Simulation summary

According to a mean-field microkinetic model on RPBE//rev-vdW-DF2 (worse than guessing on published processes), thermal ALD of ruthenium films on Ru(0001) from Ru(PF3)5, with HCHO as the second reactant (doses: 10 Pa for 2 s then 100 Pa for 10 s, with 5 s purges) (remark: this model missed its lab check; no growth of Ru, with solid C favoured; that may be false, as this functional puts deposition too far uphill) has a net per-cycle Ru growth at 100 °C of 0.00 atoms/nm², a net per-cycle Ru growth at 300 °C of 0.00 atoms/nm² and a net per-cycle Ru growth at 400 °C of 0.00 atoms/nm².